Computed values

At the TASK level, the (10-10) facet of CoO (P6_3mc, #186) (11.7 Å film) (remark: not the ground state) shows a largest single-site spin moment (m_max) of 2.819 Bohr magnetons. According to HSE06, a neutral H interstitial in Ge4Si11C (Cm) (32-atom cell, from the pure elements) (remark: doubtful: it includes the strain energy of another functional's geometry) has a formation energy E_f of -0.34 eV.